Calculated properties

interstitial F in a-InGaZnO4 at a reduced density of 5.53 g/cm³, site of a twofold-coordinated fluoride anion at charge -1, F–Zn and F–In distances of 2.01 and 2.06 Å respectively, Fermi energy at the conduction band edge, with respect to ½F2; DD-PBE0 (remark: a learned potential made the glass; not checked against measurements; one site in one model); formation energy in charge state -1: -4.38 eV
adsorbed CH3C(O)NCH on Ru(0001); optB88-vdW//rev-vdW-DF2 (remark: the same calculation in rev-vdW-DF2 missed its lab check); formation energy with CH4(g), NH3(g), H2O(g) and H2(g) as reference species: 2.58 eV
F-for-O substitution in amorphous In-Zn oxide with 1 In to every 2 Zn, E_F at CBM, vs. ½F2 and ½O2, original O-site coordination: 1 Zn (1.88 Å) + 2 In (2.03, 2.05 Å); DD-PBE0 (remark: a learned potential made the glass; not checked against measurements; one site in one model); formation energy in charge state +1: -0.58 eV; formation energy in charge state -1: -0.28 eV
Al(N(CH3)2)3Cl on Al/Rh-terminated RhAl(110); RPBE//rev-vdW-DF2 (remark: the same calculation in rev-vdW-DF2 missed its lab check); reaction energy of formation from solid aluminum and the gases CH4, NH3, HCl and H2: 5.45 eV
atomic O adsorbed on Rh(111) precovered with 6.0 Cl per nm², 1.01 nm² cell; rev-vdW-DF2 (remark: this method missed its lab check on clean surfaces); formation energy referenced to gas-phase H2O and H2: 0.78 eV; adsorption energy penalty vs. the clean surface (positive = weaker binding): 0.57 eV
nitrogen-on-oxygen substitutional defect in amorphous indium-gallium-zinc oxide (In:Ga:Zn molar ratio of 3:1:2), n-type limit (E_F at the CBM), ½N2 and ½O2 reservoirs, O site with pre-defect bonds to In of 2.10, 2.18, 2.21 and 2.27 Å; HSE06 (relaxed in HSE06) (remark: a learned potential made the glass; not checked against measurements, and a related check on crystals missed; one site in one model); formation energy in charge state 0: 4.87 eV; formation energy in charge state -1: 4.04 eV
Ti(CH3NCH2) adsorbed on Al-terminated Al3Ti(110); optB88-vdW//rev-vdW-DF2 (remark: the same calculation in rev-vdW-DF2 missed its lab check); formation energy ΔE_f with respect to solid titanium and gaseous CH4, NH3 and H2: 1.28 eV
CH2NCH2CH2N* on Al/Ni-terminated NiAl(110); optB88-vdW//rev-vdW-DF2 (remark: the same calculation in rev-vdW-DF2 missed its lab check); formation energy (gas-phase references: CH4, NH3, H2): 2.96 eV
TaNBr3 on N-terminated ε-TaN(10-11); RPBE//rev-vdW-DF2 (remark: the same calculation in rev-vdW-DF2 missed its lab check); formation energy ΔE_f with respect to solid tantalum and gaseous HBr, NH3 and H2: -5.94 eV
an O vacancy near the interface of amorphous SiO2 on amorphous InGaZnO4, 3.2 Å into the amorphous SiO2 from interface 1, at a site bonded to 2 Si, Fermi level at the VBM of amorphous InGaZnO4, against O2 molecules; DFT (r2SCAN) (remark: one site in one model; includes a wider rearrangement of the stack; not converged with the cell's size; not checked against measurements); defect formation energy in charge state +2: 1.21 eV
CCHCHCHCHCH ring adsorbed on Ni(111); rev-vdW-DF2 (remark: this method missed its lab check); formation energy referenced to gas-phase CH4 and H2: 5.86 eV
SiHOCH(CH3)2 on the Si-terminated C49-TiSi2(021) surface (a < c < b); optB88-vdW//rev-vdW-DF2 (remark: the same calculation in rev-vdW-DF2 missed its lab check; the surface itself rearranges); formation energy with CH4(g), H2O(g), SiH4(g) and H2(g) as reference species: 0.55 eV
NH2NH on Br-precovered Mo(110) (6.2 Br/nm²), surface cell area 1.12 nm²; r2SCAN+rVV10//rev-vdW-DF2 (remark: the same calculation in rev-vdW-DF2 missed its lab check on clean surfaces); formation energy referenced to gas-phase NH3 and H2: 0.09 eV; adsorption energy penalty vs. the clean surface (positive = weaker binding): 0.44 eV
NbCp(CO)3 adsorbed on Si-terminated NbSi2(10-12); rev-vdW-DF2 (remark: this method missed its lab check; the surface itself rearranges); formation energy ΔE_f with respect to solid niobium and gaseous CH4, H2O and H2: 8.60 eV
one added water molecule (whole or as two hydroxyls) in amorphous In-Zn oxide (In:Zn = 2:1), at a site beside a void where it rests at charge 0 as two hydroxyls, with O bonded to Zn at 1.94 Å, In at 2.18 Å, Zn at 2.23 Å, and O bonded to Zn at 2.20 Å, In at 2.20 Å, In at 2.21 Å, Fermi level at the conduction band minimum, against water vapour; DFT (r2SCAN) (remark: a learned potential made the glass; not checked against measurements, and a related check on crystals missed; without dispersion; one site in one model); formation energy in charge state 0: -0.81 eV
nitrogen-on-oxygen substitutional defect in amorphous indium-gallium-zinc oxide (In:Ga:Zn molar ratio of 2:1:3), E_F at CBM, vs. ½N2 and ½O2, original O-site coordination: 1 Ga (1.78 Å) + 2 Zn (1.88, 1.97 Å); DFT (r2SCAN) (remark: a learned potential made the glass; not checked against measurements, and a related check on crystals missed; one site in one model); formation energy in charge state +1: 4.68 eV; formation energy in charge state -1: 4.40 eV
SiOCH3 on Si-terminated TaSi2(10-12); optB88-vdW//rev-vdW-DF2 (remark: the same calculation in rev-vdW-DF2 missed its lab check); formation energy with CH4(g), H2O(g), SiH4(g) and H2(g) as reference species: -0.31 eV
fluorine-on-oxygen substitutional defect in amorphous indium-gallium-zinc oxide (In:Ga:Zn molar ratio of 2:3:1), O site, d(O–Ga) = 1.87, 2.04 Å and d(O–In) = 2.26, 2.41 Å in the defect-free cell, E_F = E_CBM, chemical potentials from ½F2 and ½O2; DFT (r2SCAN) (remark: a learned potential made the glass; not checked against measurements; one site in one model; may include the glass's own relaxation; in a larger cell the conduction band may take its electrons); formation energy in charge state -1: 1.24 eV
MoCp adsorbed on Si-terminated hexagonal MoSi2(10-11); r2SCAN+rVV10//rev-vdW-DF2 (remark: the same calculation in rev-vdW-DF2 missed its lab check); formation energy relative to Mo(s), CH4(g) and H2(g): 4.77 eV
an interstitial O2 molecule in amorphous In-Ga-Zn oxide (In:Ga:Zn = 5:1:6), at a site beside a void where it rests at charge 0 as a triplet O2 molecule, with O bonded to In at 2.64 Å, and O bonded to Zn at 2.29 Å, Zn at 2.38 Å, Fermi level at the conduction band minimum, against O2 gas; DFT (r2SCAN) (remark: a learned potential made the glass; not checked against measurements, and a related check on crystals missed; without dispersion; one site in one model); formation energy in charge state 0: 0.80 eV
Al(CH3)3Cl adsorbed on Al/Ir-terminated IrAl(110); rev-vdW-DF2 (remark: this method missed its lab check); formation energy ΔE_f with respect to solid aluminum and gaseous CH4, HCl and H2: -0.34 eV
C(CH3)(NCH3)N(CH3)SiH ring adsorbed on Co(0001); rev-vdW-DF2 (remark: this method missed its lab check; some starts fell apart, so it may be short-lived); formation energy with CH4(g), NH3(g), SiH4(g) and H2(g) as reference species: 2.86 eV
adsorbed Mo(OH) on β-phase Mo2N(001) with a mixed Mo–N termination; r2SCAN+rVV10//rev-vdW-DF2 (remark: the same calculation in rev-vdW-DF2 missed its lab check); formation energy relative to Mo(s), H2O(g) and H2(g): 0.34 eV
F on O's site in amorphous In-Ga-Zn oxide (In:Ga:Zn = 2:1:1), at an O site originally bonded to In at 2.10 Å, In at 2.17 Å, In at 2.19 Å, In at 2.38 Å, Fermi level at the conduction band minimum, against ½F2 and ½O2; DFT (r2SCAN) (remark: a learned potential made the glass; not checked against measurements; one site in one model; in a larger cell the conduction band may take its electrons; the ion has left its site, so it's more like an interstitial near a neutral vacancy); formation energy in charge state -1: 0.81 eV
fluorine-on-oxygen substitutional defect in amorphous indium-gallium-zinc oxide (In:Ga:Zn molar ratio of 1:4:1), O site, bond lengths before defect formation: 1.91 Å to Ga, 1.92 Å to Zn, 2.44 Å to In, ε_F at CBM, vs. ½F2 and ½O2; HISS (remark: a learned potential made the glass; not checked against measurements; one site in one model); formation energy in charge state +1: -0.56 eV; formation energy in charge state -1: -0.38 eV
one added water molecule (whole or as two hydroxyls) in amorphous In-Zn oxide (In:Zn = 1:5), at a site beside a void where it rests at charge 0 as two hydroxyls, with O bonded to Zn at 1.94 Å, Zn at 1.98 Å, Zn at 2.30 Å, and O bonded to Zn at 1.97 Å, Zn at 2.16 Å, Zn at 2.22 Å, Fermi level at the conduction band minimum, against water vapour; DD-PBE0 (remark: a learned potential made the glass; not checked against measurements, and a related check on crystals missed; without dispersion; one site in one model); formation energy in charge state 0: -0.67 eV
O-site N dopant in a-Ga2O3, O site with O–Ga bonds of 1.86, 1.86 and 1.91 Å before defect formation, ε_F at the CBM, μ = ½E(N2) and ½E(O2); hybrid DFT (HSE06) (remark: a learned potential made the glass; not checked against measurements, and a related check on crystals missed; a single hole may be bound too weakly; one site in one model); formation energy in charge state 0: 4.97 eV
CH2CCHC(CH2)O adsorbed on Si-terminated PtSi(011) (axes b < a < c); RPBE//rev-vdW-DF2 (remark: the same calculation in rev-vdW-DF2 missed its lab check); formation energy (gas-phase references: CH4, H2O, H2): 6.16 eV
atomic Al adsorbed on Al-terminated θ-CuAl2(001) precovered with 8.2 N per nm², surface cell area 1.46 nm²; optB88-vdW//rev-vdW-DF2 (remark: the same calculation in rev-vdW-DF2 missed its lab check on clean surfaces; the surface itself rearranges; the layer rearranges into a higher form than its reference, and a lower one may exist; an adsorbed atom has sunk below the surface; the search may have missed a lower arrangement of the layer; may include a further rebuilding of the surface); formation energy with solid elemental Al as reference: -0.28 eV; adsorption energy penalty vs. the clean surface (positive = weaker binding): -0.29 eV
SiH2SiH2 adsorbed on Co/Si-terminated CoSi(100) precovered with 12.8 Si per nm², 1.17 nm² cell; r2SCAN+rVV10//rev-vdW-DF2 (remark: the same calculation in rev-vdW-DF2 missed its lab check on clean surfaces; the surface itself rearranges; the slab's lower magnetic state isn't used); formation energy referenced to gas-phase SiH4 and H2: -0.73 eV; adsorption energy penalty vs. the clean surface (positive = weaker binding): 1.76 eV
O_i defect in amorphous In-Zn oxide, cation ratio In:Zn = 5:1, site that forms a peroxide in charge state 0, with O–In bond lengths of 2.12 and 2.19 Å for one O and 2.18 and 2.42 Å for the other, E_F at the CBM, referenced to ½O2; DD-PBE0 (remark: a learned potential made the glass; not checked against measurements, and a related check on crystals missed; one site in one model); formation energy in charge state 0: 0.74 eV; formation energy in charge state -2: -0.29 eV
interstitial H near the interfaces of the Si(110)/SiO2/HfO2 stack, 2.3 Å into the amorphous HfO2 from interface 3, the second interface of SiO2 with HfO2, bonded to 1 O at charge +1, bonded to 3 Hf at charge -1, Fermi level at the VBM of Si, against H2 molecules; HISS (remark: one site in one model; not checked against measurements); defect formation energy in charge state 0: 2.39 eV; defect formation energy in charge state -1: 2.10 eV